Calculated properties

## IrB3S3 (Cm), compare: mixture
GGA-PBEsol results
volume calculated with the PBEsol functional: 11.92 Å3/atom
PBEsol formation enthalpy ΔHf at 0 K: -0.365 eV per atom

## L21 Cu₂ZrAl, compare: elements
GGA-PBEsol results
volume calculated with the PBEsol functional: 14.69 Å3/atom
PBEsol formation enthalpy ΔHf at 0 K: -0.377 eV per atom

## Hf5GaGe3 (P63/mcm), compare: mixture
GGA-PBEsol results
volume calculated with the PBEsol functional: 17.90 Å3/atom
PBEsol formation enthalpy ΔHf at 0 K: -0.702 eV per atom

## Y₃Cu₄Si₄ (Immm, no. 71), compare: mixture
GGA-PBEsol results
volume calculated with the PBEsol functional: 16.31 Å3/atom
PBEsol formation enthalpy ΔHf at 0 K: -0.705 eV per atom